DFT results

Compound	Symmetry	System	Theory	Remark	Calculated smallest direct gap [eV]
LiTlCl<sub>4</sub>	C2/m, no. 12	nanosheet, 1-layer	HISS	-	4.160
InGa<sub>3</sub>N<sub>3</sub>As	Cm, no. 8	(010)-oriented surface, 5.2 Å slab	r2SCAN+D4	-	0.824
InSb3Se6	P21/m	(010) surface, 6.1 Å film	DFT-HSE06	doubtful	0.731
MgZn<sub>2</sub>N<sub>2</sub>	P-3m1, no. 164	(11-20)-oriented surface, 8.3 Å slab	HISS	-	1.690
AuGaTe<sub>3</sub>	P-1, no. 2	(010)-oriented surface, 12.8 Å slab	HSEsol	-	0.376
Ag<sub>2</sub>InBS<sub>4</sub>	I-4, no. 82	(100)-oriented surface, 5.5 Å slab	r2SCAN+D4	-	1.297
rhombohedral RbK4CuSb2	R-3m	-	HSEsol	-	1.583
AcOH	R-3m, no. 166	(10-10)-oriented surface, 6.0 Å slab	DFT-r2SCAN	-	2.025